Within GGA-PBE, Cd2Zn4S3Te3 [Cm] (+1% biaxial strain in the (001) plane) (remark: doubtful) is found to have a hole effective mass (harmonic mean over directions) of 0.203 m_e.